Simulation summary

PET-OMAD-S (machine-learned potential) gives W2NbCN2 (P-6m2) (uniaxial [0001] strain of +1.2%) an energy relative to the unstrained cell of 2.729 meV/atom and a uniaxial stress, positive in tension of 6.900 GPa.

DFT-PBE predicts that ordered Si0.5Sn0.5 (C2/c) (+0.5% (001) biaxial strain) has an energy relative to the unstrained cell of 0.416 meV/atom and a mean in-plane stress, positive in tension of 0.484 GPa.